[LAK on r2SCAN geometries] amorphous InGaZnO4 (cooled at 270 K/ps), O atom (bonded to 2 In, 1 Ga and 1 Zn; 3.48 Å from the defect) at an O vacancy (charge 0; the missing O was bonded to 1 In and 2 Ga; nearest metals Ga at 1.4 Å, Ga at 1.5 Å, In at 2.3 Å, In at 3.3 Å and In at 3.7 Å) (remark: such values missed their lab check; a learned potential made the glass; includes a lasting rearrangement of the glass): ¹⁷O quadrupolar coupling constant C_Q = -2.40 MHz